Computed values

r2SCAN on HSE06 geometries predicts that Al on Si's site next to a vacancy of N in Si2N2O [Cmc21] (charge +1, spin 1/2, about C1 symmetry, nucleus: N with 3 Si at 1.69 to 1.74 Å, 1.69 Å from the atom with the most spin) (remark: this charge is never the stable one; not fully relaxed) has a C_Q(¹⁴N) of -2.15 MHz and a spin-up minus spin-down electron count in the atom's Voronoi cell of 0.053 electrons.

r2SCAN on HSE06 geometries predicts that a vacancy of Al next to a vacancy of N in wurtzite AlN [P63mc] (charge -1, spin 1/2, about Cs symmetry, nucleus: N with 4 Al at 1.84 to 1.93 Å, 3.13 Å from the atom with the most spin, mean of 2 alike) has a C_Q(¹⁴N) of 0.47 MHz and a spin-up minus spin-down electron count in the atom's Voronoi cell of 0.032 electrons.

r2SCAN on HSE06 geometries predicts that Si_Hf–N_i in baddeleyite-type hafnium dioxide (charge 0, spin 1/2, about C1 symmetry, nucleus: N with 1 O at 1.33 Å, 1 Si at 1.87 Å and 2 Hf at 2.32 to 2.77 Å, part of the defect and with the most spin) (remark: this charge is never the stable one) has a C_Q(¹⁴N) of -5.25 MHz and a spin-up minus spin-down electron count in the atom's Voronoi cell of 0.706 electrons.

r2SCAN on HSE06 geometries predicts that the point defect Ti_i in beta-trisilicon tetranitride [No. 176] (charge +1, spin 3/2, about S6 symmetry, nucleus: N with 3 Si at 1.71 to 1.73 Å, 4.46 Å from the atom with the most spin, mean of 6 alike) has a C_Q(¹⁴N) of -2.36 MHz and a spin-up minus spin-down electron count in the atom's Voronoi cell of 0.003 electrons.